{"compound": "LaCmBr3Cl3", "space_group": "P-6", "system": "uniaxial strain ∥ [11-20]: +1.5%", "method": "r2SCAN50", "calculated band gap [eV]": 7.63}
{"compound": "Mg4Hg3Se3Te4", "space_group": "R3m", "system": "lattice fixed to that of Cd4Hg3Se3Te4", "method": "HSE06", "calculated band gap [eV]": 0.84}
{"compound": "CsPo", "space_group": "Pbam", "system": "+3% biaxial (001) strain at constant perpendicular cell length", "method": "r²SCAN", "calculated band gap [eV]": 0.87}
{"compound": "Ag3LaAs2", "space_group": "P-3m1", "method": "HSE06", "calculated band gap [eV]": 0.44}
{"compound": "SNF", "space_group": "P-42_1c", "system": "at a pressure of 3 GPa", "method": "HSE06+D3(BJ)", "calculated band gap [eV]": 4.72}
{"compound": "V6AlSn", "space_group": "P3", "method": "HSE06", "calculated band gap [eV]": 0.00}
{"compound": "K2TaNbO6", "space_group": "Fm-3m", "measured": "KTa0.5Nb0.5O3 (alloy): band gap 3.6 eV", "method": "DD-r2SCANH", "calculated band gap [eV]": 3.71}
{"compound": "MnCr6Al6", "space_group": "Immm", "system": "on the lattice of MnCr6Ga6", "method": "SCAN", "calculated band gap [eV]": 0.00}
{"compound": "KZnCl3", "space_group": "Pm-3m", "method": "PBEsol", "calculated band gap [eV]": 1.54}
{"compound": "Ga7N2As3Sb2", "space_group": "R3m", "method": "HSE06", "calculated band gap [eV]": 0.00}
{"compound": "ordered Ga0.6Al0.4As", "space_group": "I-4m2", "system": "uniaxial strain ∥ [100]: +1.5%", "measured": "Ga0.6Al0.4As (alloy, F-43m): band gap 1.92 eV (film, 296 K, band-edge photoluminescence peak energy, composition by AES)", "method": "HSE06", "remark": "doubtful: the k-mesh, or the interpolation on it, may be too coarse", "calculated band gap [eV]": 1.71}
{"compound": "TaTiMoPd", "space_group": "P4mm", "system": "strained +4.5% in shear between [100] and [001]", "method": "HSE06", "calculated band gap [eV]": 0.00}
{"compound": "HfTiGe2O8", "space_group": "Imm2", "system": "(001) biaxial strain, ε = +1.5%", "method": "HSE06", "calculated band gap [eV]": 3.45}
{"compound": "Al4BSb5", "space_group": "I-4m2", "method": "LAK", "calculated band gap [eV]": 0.60}
{"compound": "CsInI3", "space_group": "R-3", "system": "+0.75% biaxial strain in the (0001) plane", "method": "vdW-DF-C09", "calculated band gap [eV]": 0.00}
{"compound": "HfZr2Pd4As4", "space_group": "Pm", "system": "+2.25% uniaxial strain along [001], other dimensions held", "method": "HSE06", "calculated band gap [eV]": 0.00}